First-principles data

GGA-PBEsol predicts that Sb replacing Si at the (011) twin boundary in C54-phase TiSi2 (1 solute atom per 1.13 nm², axes chosen with a < b < c) (remark: not checked against measurements) has a minimum segregation energy over all sites, relative to a substitutional site in bulk TiSi2 (negative if bound) of -0.14 eV.